Computed values

## vacuum-separated ZrO2 (011) slab containing 8 cation planes and constructed from the non-centrosymmetric orthorhombic structure (space group Pca2_1), polar axis c, with 1 × (O added as a peroxide) on each face per 38 Å² cell, faces named by its polarization as cut
HSE06 on r²SCAN+rVV10 geometries results
remark: not checked against measurements; the film left that phase as it relaxed, and what it became depends on the search; the bare film is only metastable
adsorption energy per O atom as peroxide, relative to the bare film and O2 (negative if favorable): -0.668 eV

## a free-standing (001) film of 6 cation layers cut from tetragonal (P42/nmc) HfO2, indexed on a 3.6 × 3.6 × 5.2 Å cell, with 2 × (O added as a peroxide) on each face per 25 Å² cell
PBEsol on r²SCAN+rVV10 geometries results
remark: not checked against measurements; the bare film is only metastable; it may have no barrier to the lower form; only metastable
adsorption energy per O atom as peroxide, relative to the bare film and O2 (negative if favorable): 0.224 eV